Computed values

[PET-OMAD-S (machine-learned potential)] monoclinic BiInS3 (P2_1/m): formation energy = -0.49 eV per atom
[PET-OMAD-S (machine-learned potential)] monoclinic SnPbSi2CGe3 (Cm): formation energy = 0.35 eV per atom
[LDA] tetragonal WRuNi2 (I-4m2) (remark: doubtful: it includes the strain energy of another functional's geometry): formation energy = -0.06 eV per atom
[vdW-DF-cx] K2CaMgAs2 (P-4m2): formation energy = -0.86 eV per atom
[r2SCAN+D3(BJ)] monoclinic BiAsSeTe2 (P2/m): formation energy = -0.16 eV per atom
[AM05] orthorhombic La2PtAl (Amm2) (remark: doubtful: it includes the strain energy of another functional's geometry): formation energy = -0.67 eV per atom
[r2SCAN+SOC] monoclinic BaCaIn2AsP (C2/m) (remark: doubtful: it includes the strain energy of another functional's geometry): formation energy = -0.83 eV per atom
[MACE-MPA-0 (machine-learned potential)] hexagonal Ti3Cu4Sn2 (P-62m): formation energy = -0.12 eV per atom
[TM] rhombohedral Ca2PdPt3 (R-3m): formation energy = -0.77 eV per atom
[PBEsol] Sc3Pd2Ni (P4/mmm): formation energy = -0.76 eV per atom
[MACE-MPA-0+D3(BJ) (machine-learned potential)] monoclinic AgAlSnTe2S2 (C2): formation energy = -0.41 eV per atom
[r2SCAN+D3(BJ)] triclinic K2In2SiGe3O12 (P1) (remark: doubtful: it includes the strain energy of another functional's geometry): formation energy = -2.13 eV per atom
[HSE06] Au2Ga2Se3Te (C2): formation energy = -0.40 eV per atom
[SCAN+rVV10] FrAg3S2 (P-3m1): formation energy = -0.51 eV per atom
[r²SCAN] tetragonal Sb4AlNAs4 (I-4): formation energy = 0.20 eV per atom
[r²SCAN] Mg2BeHg3Te6 (P3m1): formation energy = -0.47 eV per atom
[optB88-vdW] IrPt2Zn (P4/mmm): formation energy = -0.23 eV per atom
[r²SCAN] LiC2O2 (C2/m): formation energy = -1.17 eV per atom
[PBEsol] hexagonal BaRh6Si4 (P-6m2): formation energy = -0.85 eV per atom
[r²SCAN] cubic Rh2ZnGe (Fm-3m): formation energy = -0.52 eV per atom
[HSE06] tetragonal ZrCo2P2 (I4/mmm): formation energy = -0.91 eV per atom
[OFR2] monoclinic CuSn (P2/m) (remark: doubtful: it includes the strain energy of another functional's geometry): formation energy = 0.18 eV per atom
[optB86b-vdW] hexagonal LuTiAl6 (P-6m2): formation energy = -0.33 eV per atom
[r²SCAN] hexagonal Zr6PtBiSb (P-6): formation energy = -0.72 eV per atom